Simulation summary

Task: estimate the AM05 result for a neutral Pb monovacancy (site 2 of 2) in Sn2CdPb3S6 in P-1, #2 (36-atom cell, from the pure elements) (remark: doubtful: it includes the strain energy of another functional's geometry).
Answer: formation enthalpy 1.33 eV

Task: estimate the DFT-PBEsol result for the TiTbSi (100) surface in P4/nmm, #129 (6.0 Å film).
Answer: mean distance to the closest neighbouring atom 2.689 Å, extent of the slab's atomic coordinates along the surface normal 3.959 Å and closest atom–atom distance 2.559 Å

Q: What does DFT-PBEsol give for the AgY3Mg2 (110) surface in P4/mmm, #123 (5.2 Å film)?
A: The vacuum work function is 3.64 eV.

Q: What does PBEsol+SOC give for rock salt AmP?
A: The density of electronic states g(E) within roughly 0.4 eV on either side of the Fermi level is 1.809 states/eV per atom, the maximum atom-resolved spin moment is 5.629 μB and the largest single-atom μ_orb (magnitude) is 1.158 μB.

Task: estimate the DFT-r2SCAN result for AlZr2Si2 in Immm, #71.
Answer: a 3.872 Å, unit cell dimension b 5.600 Å, lattice parameter c 7.917 Å, theoretical density 5.138 g/cm³, mean distance to the closest neighbouring atom 2.580 Å and closest atom–atom distance 2.382 Å

Q: What does DFT-PBEsol give for the WAs2 (010) surface in C2/m, #12 (8.2 Å film)?
A: The density of electronic states g(E) within roughly 0.2 eV on either side of the Fermi level is 0.533 states/eV per atom.

Task: estimate the BLYP result for Ti3AlC in Pm-3m.
Answer: density of electronic states g(E) within roughly 0.4 eV on either side of the Fermi level 0.716 states/eV per atom

Q: What does DD-r2SCANH give for a neutral P monovacancy in GaBPAs in R3m, #160 (under -1.2% of biaxial strain in the (0001) plane (on the ordered crystal's own axes), 28-atom cell) (remark: doubtful)?
A: The theoretical largest Eg near the Fermi energy is 0.638 eV.

Q: What does DFT-r2SCAN give for HgPb2O2Cl2 in C2/m, #12?
A: The a is 11.90 Å, the unit cell dimension b is 3.927 Å, the lattice parameter c is 7.976 Å, the theoretical density is 7.646 g/cm³, the mean distance to the closest neighbouring atom is 2.427 Å and the angle between the a and c axes of the conventional cell is 123.2 °.

Task: estimate the optB88-vdW result for a sheet of HfZrS2Se2 in C2/m (3 layers).
Answer: orientationally averaged effective hole mass (harmonic average) 0.219 m_e

Task: estimate the PBEsol+D3(BJ)-ATM result for the AuV (010) surface in P2_1/m, #11 (4.1 Å film).
Answer: vacuum work function 4.51 eV

Q: What does DFT-HSE06 give for a neutral In-on-Te antisite (site 4 of 6) in a sheet of BiIn2SbTe6 (20-atom cell)?
A: The theoretical largest Eg near the Fermi energy is 0.385 eV and the theoretical energy gap between occupied and unoccupied states is 0.000 eV.